compound  space group  case  theory  remark  result
Ta2NaCsO6  P4/mmm  -  LAK  doubtful  hole eff. mass (directional harmonic avg.) 2.671 m_e
Ge2SnSiO8  Immm  -0.8% biaxial strain in the (010) plane  GGA-PBEsol  -  maximum distance from Sn to its first-shell neighbors 2.022 Å; lattice strain perpendicular to the (010) planes 0.319 %
Hf2SrPbO6  Pmm2  -  r²SCAN  -  ΔHf -3.19 eV/atom
NbMnCa2O6  P4/mmm  -  CHGNet 0.3.0 (machine-learned potential)  -  lowest zone-center optical phonon frequency (negative if imaginary) -130.5 1/cm